Simulation summary

## VMo3 (space group R-3m), nonmagnetic calculation
r2SCAN results
density: 9.37 g/cm³
cohesive energy: 5.49 eV/atom
states at Fermi level: 0.531 per eV per atom

## Zr2CuP (space group P21/m)
PBEsol results
net magnetic moment: 0.00 μB per atom